DFT results

At the ωB97X-D3(BJ) level, an intermediate of the gas-phase ligand exchange RhCl(PF3)2 + AlI3 → RhI(PF3)2 + AlClI2 (singlet, with both the old and the new bonds) shows a S − ΣS(free reactants) at 298 K, 1 bar of -187.7 J/(mol K), a Rh–Al distance for the extra bond between the two reactants of 2.86 Å, a MBO(Rh–Al) for the additional bond between reactants 1 and 2 of 0.13, a Rh–I distance for the extra bond between the two reactants of 3.18 Å, a MBO(Rh–I) for the additional bond between reactants 1 and 2 of 0.23 and a Hirshfeld group charge Q of the atoms originating from the first reactant of 0.06 e. At the ωB97X-D3(BJ) level, the reactant complex of the gas-phase ligand exchange MoCp2Cl2 + AlH3 → MoHCp2Cl + AlH2Cl (singlet spin state) shows a S − ΣS(free reactants) at 298 K, 1 bar of -159.0 J/(mol K) and a Hirshfeld group charge Q of the atoms originating from the first reactant of 0.36 e. At the ωB97X-D3(BJ) level, the reactant complex of the gas-phase reaction Hf(N(CH3)2)3Cp + Si(NH2)4 → Hf(NHSi(NH2)3)(N(CH3)2)2Cp + HN(CH3)2 (singlet; second reactant: a molecular model of an amino group; surface modeled: silicon nitride) shows a S − ΣS(free reactants) at 298 K, 1 bar of -254.8 J/(mol K), a Hf–N distance for the extra bond between the two reactants of 2.41 Å, a MBO(Hf–N) for the additional bond between reactants 1 and 2 of 0.46, a N–Si distance for the extra bond between the two reactants of 1.98 Å, a MBO(N–Si) for the additional bond between reactants 1 and 2 of 0.72 and a Hirshfeld group charge Q of the atoms originating from the first reactant of -0.06 e. According to ωB97X-D3(BJ), the product complex for the gas-phase protonolysis reaction Pt(CH$_2$CHCH$_2$)$_2$ + CH$_3$OH → Pt(CH$_2$CHCH$_2$)(CH$_3$O) + CH$_3$CHCH$_2$ (singlet spin state) has a S − ΣS(free reactants) at 298 K, 1 bar of -149.3 J/(mol K) and a Hirshfeld group charge Q of the atoms originating from the first reactant of 0.30 e.